With SevenNet-l3i5 (machine-learned potential), we obtain for Zr4Ni4LiAg (space group P4/m) a transverse wave speed cT in a polycrystalline solid of 2.219 km s⁻¹ and a ΘD (elastic) of 291.6 K.